Simulation summary

Crystal  Case  Method  Remark  Initial-state zinc 1s core-electron binding energy minus its mean value in the film without defects [eV]  Initial-state chemical shift of the Zn 1s XPS binding energy from the same atom's defect-free value [eV]
amorphous InGaZnO4 of low density (4.75 g/cm³)  Zn atom (bonded to 3 O; 3.50 Å from the defect) at an O vacancy (charge 0; the missing O was bonded to 1 In and 2 Ga; nearest metals Ga at 1.5 Å, In at 1.9 Å, Ga at 2.7 Å, Zn at 3.2 Å and Zn at 3.3 Å)  r2SCAN  not checked against measurements; a learned potential made the glass; with the core hole its sign may differ  0.65  -0.10